amorphous InGaO_x (In/Ga = 1/5), nearest metal to an H on metal at an O vacancy holding one H (charge -1; with two electrons trapped on metals) | HSE06 on r2SCAN geometries (remark: such values missed their lab check; a learned potential made the glass; some sites may ionize in a larger cell; some sites include a lasting rearrangement of the glass; most sites are probably less stable than at charge +1) | average magnitude of C_Q(⁷¹Ga) over 22 such Ga sites: 21.8 MHz | minimum absolute ⁷¹Ga quadrupolar coupling constant C_Q among 22 sites where that atom is Ga: 8.1 MHz | max abs(C_Q) of ⁷¹Ga for 22 sites with Ga as that atom: 38.9 MHz | 1σ variability of the ⁷¹Ga QCC magnitude (C_Q) among 22 Ga sites: 8.0 MHz | average magnitude of ⁷¹Ga C_Q in GaO_3H_1 environments (11 sites): 22.3 MHz | average magnitude of ⁷¹Ga C_Q in GaO_4H_1 environments (10 sites): 20.0 MHz
amorphous InGaO_x (In/Ga = 1/2), metal with a share of the trapped electrons at interstitial H (charge -1; with two electrons trapped on metals) | LAK on r2SCAN geometries (remark: such values missed their lab check; a learned potential made the glass; some sites aren't minima in HSE06; most sites include a lasting rearrangement of the glass; most sites are probably less stable than at charge +1) | average magnitude of C_Q(⁷¹Ga) over 19 such Ga sites: 23.9 MHz | minimum absolute ⁷¹Ga quadrupolar coupling constant C_Q among 19 sites where that atom is Ga: 13.6 MHz | max abs(C_Q) of ⁷¹Ga for 19 sites with Ga as that atom: 39.0 MHz | 1σ variability of the ⁷¹Ga QCC magnitude (C_Q) among 19 Ga sites: 8.3 MHz
amorphous InGaO_x (In/Ga = 1/1), nearest metal to an H on metal at an O vacancy holding two H (charge +2) | DFT (r2SCAN) (remark: such values missed their lab check; a learned potential made the glass; some sites aren't minima in HSE06) | average magnitude of C_Q(⁷¹Ga) over 7 such Ga sites: 18.8 MHz | minimum absolute ⁷¹Ga quadrupolar coupling constant C_Q among 7 sites where that atom is Ga: 9.6 MHz | max abs(C_Q) of ⁷¹Ga for 7 sites with Ga as that atom: 25.9 MHz | 1σ variability of the ⁷¹Ga QCC magnitude (C_Q) among 7 Ga sites: 6.2 MHz
amorphous multicomponent oxide with In, Ga and Zn cations in a mole ratio of 3:1:1, metal atom (of those within 4 Å) whose 1s level changes most at interstitial H (charge +1) | DFT (r2SCAN) (remark: such values missed their lab check; a learned potential made the glass) | average magnitude of C_Q(⁷¹Ga) over 4 such Ga sites: 20.8 MHz | minimum absolute ⁷¹Ga quadrupolar coupling constant C_Q among 4 sites where that atom is Ga: 16.1 MHz | max abs(C_Q) of ⁷¹Ga for 4 sites with Ga as that atom: 26.6 MHz | 1σ variability of the ⁷¹Ga QCC magnitude (C_Q) among 4 Ga sites: 4.4 MHz
amorphous multicomponent oxide with In, Ga and Zn cations in a mole ratio of 1:4:1, metal atom (of those within 4 Å) whose 1s level changes most at interstitial H (charge +1) | LAK on r2SCAN geometries (remark: such values missed their lab check; a learned potential made the glass; some sites include a lasting rearrangement of the glass) | max abs(C_Q) of ⁷¹Ga for 24 sites with Ga as that atom: 38.5 MHz | 1σ variability of the ⁷¹Ga QCC magnitude (C_Q) among 24 Ga sites: 6.1 MHz | mean ⁷¹Ga NQCC magnitude C_Q, averaged over the 15 sites bonded to 4 O: 18.8 MHz | mean ⁷¹Ga NQCC magnitude C_Q, averaged over the 9 sites bonded to 5 O: 20.4 MHz
amorphous InGaZnO4 of low density (4.75 g/cm³), nearest metal to an H on metal at an O vacancy holding one H (charge +1) | LAK on r2SCAN geometries (remark: such values missed their lab check; a learned potential made the glass; some sites include a lasting rearrangement of the glass) | average magnitude of C_Q(⁷¹Ga) over 13 such Ga sites: 16.6 MHz | minimum absolute ⁷¹Ga quadrupolar coupling constant C_Q among 13 sites where that atom is Ga: 8.1 MHz | max abs(C_Q) of ⁷¹Ga for 13 sites with Ga as that atom: 22.1 MHz | 1σ variability of the ⁷¹Ga QCC magnitude (C_Q) among 13 Ga sites: 4.0 MHz